{"formula": "Cu3GeF8", "sg": "C222", "xc": "r²SCAN+U", "ωp [eV]": 0.68, "rms Fermi velocity ⟨v_F²⟩^(1/2) [×10⁵ m/s]": 0.73, "ρ0 × λ [×10⁻¹⁶ Ω m²]": 96.4, "minimum plasma frequency [eV]": 0.19, "plasma frequency along the direction where it is highest [eV]": 0.95, "product of resistivity and electron mean free path along the most favourable axis [×10⁻¹⁶ Ω m²]": 52.2}
{"formula": "hexagonal Sc6ZnAs2", "sg": "P-62m, no. 189", "xc": "r²SCAN", "ωp [eV]": 1.86, "rms Fermi velocity ⟨v_F²⟩^(1/2) [×10⁵ m/s]": 2.51, "ρ0 × λ [×10⁻¹⁶ Ω m²]": 38.7, "minimum plasma frequency [eV]": 1.52, "plasma frequency along the direction where it is highest [eV]": 2.39, "product of resistivity and electron mean free path along the most favourable axis [×10⁻¹⁶ Ω m²]": 24.3}
{"formula": "triclinic Fe5Co2", "sg": "P-1, no. 2", "xc": "r²SCAN", "ωp [eV]": 6.16, "rms Fermi velocity ⟨v_F²⟩^(1/2) [×10⁵ m/s]": 6.78, "ρ0 × λ [×10⁻¹⁶ Ω m²]": 10.5, "minimum plasma frequency [eV]": 5.93, "plasma frequency along the direction where it is highest [eV]": 6.48, "product of resistivity and electron mean free path along the most favourable axis [×10⁻¹⁶ Ω m²]": 9.27}
{"formula": "Sr2AgZn4In3", "sg": "P-4m2", "xc": "r²SCAN", "ωp [eV]": 5.00, "rms Fermi velocity ⟨v_F²⟩^(1/2) [×10⁵ m/s]": 6.83, "ρ0 × λ [×10⁻¹⁶ Ω m²]": 15.1, "minimum plasma frequency [eV]": 4.32, "plasma frequency along the direction where it is highest [eV]": 5.31, "product of resistivity and electron mean free path along the most favourable axis [×10⁻¹⁶ Ω m²]": 13.2}